| Compound | Case | Functional | Isotropic hyperfine parameter a for ¹¹B [MHz] | ¹¹B anisotropic hyperfine constant b (A∥ = a + 2b) [MHz] | Boron-11 quadrupole coupling constant (QCC) [MHz] | Site spin magnetisation (Voronoi-cell integration) [electrons] |
|---|---|---|---|---|---|---|
| c-boron nitride | N-site vacancy (V_N), charge +2, spin 1/2, about Td symmetry, nucleus: B with 3 N at 1.49 Å, with the most spin, mean of 4 alike | PBEsol on HSE06 geometries | 11.4 | 9.59 | 3.34 | 0.166 |